First-principles data

| compound | system | method | remark | result |
|---|---|---|---|---|
| non-crystalline InGaZnO₄ formed by cooling at 3 kelvin per picosecond | O atom (bonded to 1 In, 1 Ga and 2 Zn; 3.14 Å from the defect) at an O vacancy holding two H (charge +2; as one H on metal and a hydroxyl; the missing O was bonded to 2 In, 1 Ga and 1 Zn; nearest metals Ga at 1.9 Å, Zn at 2.1 Å, In at 2.3 Å, In at 2.5 Å and Zn at 3.3 Å) | LAK on r²SCAN geometries | such values missed their lab check; a learned potential made the glass | quadrupole coupling C_Q of ¹⁷O -3.30 MHz |
| a-InGaZnO (In:Ga:Zn = 1:1:4) | O atom (bonded to 3 In and 1 Ga; 3.16 Å from the defect) at interstitial H (charge -1; as H on metal; nearest metals Ga at 1.6 Å, In at 2.2 Å, Zn at 2.5 Å, In at 3.4 Å and Ga at 3.5 Å) | DFT (r2SCAN) | such values missed their lab check; a learned potential made the glass; usually not the lowest form at this charge; includes a lasting rearrangement of the glass | quadrupole coupling C_Q of ¹⁷O 2.07 MHz; field-gradient asymmetry η 0.82 |
| a-InGaZnO (In:Ga:Zn = 2:1:1) | O atom (bonded to 2 Ga and 2 Zn; 3.25 Å from the defect) at an O vacancy (charge 0; the missing O was bonded to 2 In and 2 Zn; nearest metals Zn at 1.6 Å, Zn at 1.9 Å, In at 2.1 Å, In at 2.5 Å and Ga at 3.4 Å) | DFT (r2SCAN) | such values missed their lab check; a learned potential made the glass | quadrupole coupling C_Q of ¹⁷O 1.86 MHz; field-gradient asymmetry η 0.62 |
| a-InGaZnO (In:Ga:Zn = 2:2:1) | O atom (bonded to 1 In, 1 Ga and 1 Zn; 3.97 Å from the defect) at interstitial H (charge -1; as H on metal; nearest metals In at 2.0 Å, Ga at 2.1 Å, In at 2.2 Å, Ga at 2.6 Å and Ga at 3.0 Å) | DFT (r2SCAN) | such values missed their lab check; a learned potential made the glass; usually not the lowest form at this charge | quadrupole coupling C_Q of ¹⁷O 4.72 MHz; field-gradient asymmetry η 0.29 |
| a-InGaZnO (In:Ga:Zn = 5:1:3) | O atom (bonded to 2 Ga and 1 Zn at 1.82 to 2.05 Å), pristine, quenched model 2 | LAK on r²SCAN geometries | such values missed their lab check; a learned potential made the glass | quadrupole coupling C_Q of ¹⁷O 5.38 MHz |
| amorphous In-Zn-O with In:Zn = 1:5 | O atom (bonded to 4 Zn at 1.92 to 2.10 Å), pristine, quenched model 2 | r²SCAN with semicore states | such values missed their lab check; a learned potential made the glass | quadrupole coupling C_Q of ¹⁷O 0.84 MHz |
| a-InGaZnO (In:Ga:Zn = 1:3:6) | O atom (bonded to 1 Ga and 2 Zn; 2.88 Å from the defect) at interstitial H (charge +1; as a hydroxyl; nearest metals Ga at 2.4 Å, Zn at 2.4 Å, Zn at 2.6 Å, Ga at 3.2 Å and Zn at 3.4 Å) | LAK on r²SCAN geometries | such values missed their lab check; a learned potential made the glass | quadrupole coupling C_Q of ¹⁷O 4.49 MHz |
| amorphous In-Zn-O with In:Zn = 1:3 | O atom (bonded to 4 Zn; 3.95 Å from the defect) at interstitial H (charge +1; as a hydroxyl; nearest metals Zn at 2.4 Å, Zn at 2.5 Å, Zn at 2.6 Å, In at 2.7 Å and Zn at 2.8 Å) | LAK on r²SCAN geometries | such values missed their lab check; a learned potential made the glass; includes a lasting rearrangement of the glass | quadrupole coupling C_Q of ¹⁷O -2.77 MHz |
| a-InGaZnO (In:Ga:Zn = 5:1:6) | O atom (bonded to 1 In, 1 Ga and 1 Zn; 3.16 Å from the defect) at an O vacancy (charge +2; the missing O was bonded to 2 In and 1 Ga; nearest metals In at 2.2 Å, Ga at 2.5 Å, Zn at 3.2 Å, Zn at 3.3 Å and In at 3.3 Å) | LAK on r²SCAN geometries | such values missed their lab check; a learned potential made the glass; includes a lasting rearrangement of the glass | quadrupole coupling C_Q of ¹⁷O 3.97 MHz |
| amorphous Ga2O3 | O atom (bonded to 3 Ga; 1.67 Å from the defect) at an O vacancy (charge +2; the missing O was bonded to 3 Ga; nearest metals Ga at 1.7 Å, Ga at 2.0 Å, Ga at 2.0 Å, Ga at 3.0 Å and Ga at 3.5 Å) | DFT (r2SCAN) | such values missed their lab check; a learned potential made the glass; includes a lasting rearrangement of the glass | quadrupole coupling C_Q of ¹⁷O 5.41 MHz; field-gradient asymmetry η 0.21 |
| a-InGaZnO (In:Ga:Zn = 2:1:2) | O atom (neighbours Ga at 1.84 Å (which has 5 O), Zn at 1.91 Å (4 O), In at 2.13 Å (5 O); 2.62 Å from the defect) at interstitial H (charge -1; as H on metal; nearest metals Zn at 1.8 Å, In at 1.9 Å, Zn at 2.4 Å, In at 3.3 Å and Zn at 3.4 Å) | DFT (r2SCAN) | such values missed their lab check; a learned potential made the glass; usually not the lowest form at this charge | quadrupole coupling C_Q of ¹⁷O 4.08 MHz; field-gradient asymmetry η 0.77 |
| a-InGaZnO (In:Ga:Zn = 4:2:3) | O atom (bonded to 2 In and 1 Ga at 1.91 to 2.16 Å), pristine, quenched model 4 | r²SCAN with semicore states | such values missed their lab check; a learned potential made the glass | quadrupole coupling C_Q of ¹⁷O 3.86 MHz |